Calculated properties

Compound	Symmetry	Functional	Density of states within about 0.4 eV of the Fermi level [states/eV per atom]	Energy of mixing from Ir3NiSi2 and Co3NiSi2 in the P-4m2 structure [meV/atom]
Co3Ir3Ni2Si4	I-42m, #121	r2SCAN+rVV10	0.779	26.63